Computed values

compound & space group & system & theory & remark & result & observed \\
\hline
orthorhombic MoWS$_{2}$Te$_{2}$ & Pmm2 & substitutional Fe impurity at the Mo site (FeMo) (10-fold site), 1 out of 4 & HSE06 hybrid DFT & - & calculated widest gap near the Fermi level 0.874 eV; calculated gap between filled and empty levels 0.874 eV & - \\
trigonal Mo$_{4}$SSe$_{5}$Te$_{2}$ & P3m1 & neutral vacancy on the Te sublattice (VTe) (site 2 of 2), 36-atom simulation cell & DFT-LDA & - & calculated widest gap near the Fermi level 0.218 eV; calculated gap between filled and empty levels 0.000 eV & - \\
orthorhombic CsPS$_{3}$ & Immm & substitutional Sb impurity at the S site (SbS) (5-fold site), 1 out of 18 & HISS & - & calculated widest gap near the Fermi level 1.315 eV; calculated gap between filled and empty levels 1.315 eV; net spin moment of the cell 1 μB; largest spin moment on one atom 0.300 μB & - \\
monoclinic V$_{2}$AgNaO$_{4}$F$_{4}$ & P2/c & substitutional Pb impurity at the Ag site ($\mathrm{Pb_{Ag}}$), 1 out of 4 & PBEsol+U & - & calculated widest gap near the Fermi level 1.274 eV; calculated gap between filled and empty levels 0.000 eV & - \\
monoclinic Al$_{3}$InN$_{4}$ & P2$_{1}$ & substitutional C impurity at the N site (CN) (site 1 of 4), 1 out of 16 & HSE06 hybrid DFT & - & calculated widest gap near the Fermi level 1.871 eV; calculated gap between filled and empty levels 1.581 eV; net spin moment of the cell 1 μB; largest spin moment on one atom 0.456 μB & - \\
MnWO4 & Cmcm & - & DSH & not the ground state & calculated widest gap near the Fermi level 5.807 eV; calculated gap between filled and empty levels 5.807 eV; largest spin moment on one atom 4.475 μB & MnWO4 (P2/c): ordered moment 4.42 μB (for Mn) \\
orthorhombic ZnHgCdS$_{3}$ & Pmm2 & substitutional Ga impurity at the Zn site (GaZn) (site 2 of 2), 1 out of 4 & HSE06 hybrid DFT & - & calculated widest gap near the Fermi level 1.424 eV; calculated gap between filled and empty levels 0.000 eV & - \\
trigonal GeC (germanium carbide) & P3m1 & substitutional Al impurity at the Ge site (AlGe) (site 5 of 5), 1 out of 15 & LAK & - & calculated widest gap near the Fermi level 2.568 eV; calculated gap between filled and empty levels 0.000 eV & - \\
SrTa4O11 & P6322 & Si substituting for O (site 3 of 3), 1 in 22 & r2SCANh & - & calculated widest gap near the Fermi level 2.598 eV; calculated gap between filled and empty levels 1.308 eV & - \\
tetragonal Cs$_{2}$AgBiBr$_{6}$ (CABB) & I4/mmm & substitutional I impurity at the Br site (IBr), 1 out of 18 & HSE06 hybrid DFT & - & calculated widest gap near the Fermi level 1.991 eV; calculated gap between filled and empty levels 1.991 eV & undoped Cs2AgBiBr6 (cubic): band gap 1.95 eV \\
monoclinic Li$_{2}$CuO$_{2}$ (lithium cuprate) & C2/m & substitutional Se impurity at the O site (SeO), 1 out of 12 & r2SCAN+D4 & - & calculated widest gap near the Fermi level 1.107 eV; calculated gap between filled and empty levels 0.183 eV & - \\
orthorhombic ZnCd$_{5}$STe$_{5}$ & Pmm2 & - & PBEsol+D3(BJ) & - & calculated widest gap near the Fermi level 0.625 eV; calculated gap between filled and empty levels 0.625 eV & - \\